Calculated properties

r²SCAN+rVV10 predicts that Ba2ZrS4 (001) (I4/mmm)/AlInAs2 (112) (P-4m2) [zincblende (110)] has a work of separation per unit area of 0.533 J m⁻², a shortest interatomic distance across the interface of 2.25 Å and an interfacial dipole energy of -1.53 eV.
r²SCAN+rVV10 predicts that Cu (100) (Fm-3m)/Nb3Si (100) (P42/n) has a work of separation per unit area of 3.41 J m⁻², a shortest interatomic distance across the interface of 2.34 Å and a work function of the film minus that of the substrate of 0.948 eV.
r²SCAN+rVV10 predicts that Ca3BiN (110) (Pm-3m)/Ge (110) (Fd-3m) has a work of separation per unit area of 1.40 J m⁻², a shortest interatomic distance across the interface of 1.91 Å and an interfacial dipole energy of -2.86 eV.
r²SCAN+rVV10 gives Nb3B2 (100) (P4/mbm)/YGe (010) (Cmcm) a work of separation per unit area of 2.98 J m⁻², a shortest interatomic distance across the interface of 2.16 Å and a work function of the film minus that of the substrate of -0.488 eV.
r²SCAN+rVV10 gives Fm-3m TbN(100) on Fd-3m Ge(111), fit 2 a work of separation per unit area of 1.34 J m⁻², a shortest interatomic distance across the interface of 1.96 Å and an interfacial dipole energy of -1.79 eV.
r²SCAN+rVV10 gives TiW (100) (Fd-3m) [bcc (100)]/Fe (100) (Im-3m) a work of separation per unit area of 3.77 J m⁻², a shortest interatomic distance across the interface of 2.27 Å and a work function of the film minus that of the substrate of -0.0318 eV.
r²SCAN+rVV10 predicts that Ga2O3 (0001) (R-3c)/MgO2H2 (0001) (P-3m1) has a work of separation per unit area of 1.12 J m⁻², a shortest interatomic distance across the interface of 1.72 Å and an interfacial dipole energy of 3.12 eV.
r²SCAN+rVV10 predicts that Ho2O2Se (0001) (P-3m1)/KBr (100) (Fm-3m) has a work of separation per unit area of 0.340 J m⁻², a shortest interatomic distance across the interface of 2.87 Å and an interfacial dipole energy of 0.732 eV.
r²SCAN+rVV10 gives F-43m SiGe(110) on I-42m Zr3GeO8(101) a work of separation per unit area of 1.51 J m⁻², a shortest interatomic distance across the interface of 1.65 Å and an interfacial dipole energy of 1.65 eV.
r²SCAN+rVV10 predicts that Si3Ge (110) (P-4m2) [diamond structure (100)]/TmOI (001) (P4/nmm) has a work of separation per unit area of 0.304 J m⁻², a shortest interatomic distance across the interface of 3.98 Å and an interfacial dipole energy of 0.302 eV.
r²SCAN+rVV10 gives Co2Si (100) (Pnma)/K2S3 (010) (Cmc21), lattice match 2 (remark: this method failed a lab check: work of separation) a work of separation per unit area of 2.61 J m⁻².
r²SCAN+rVV10 gives CoAl (110) (Pm-3m)/CuAlTe2 (103) (I-42d), lattice match 4 (remark: this method failed a lab check: work of separation) a work of separation per unit area of 1.78 J m⁻².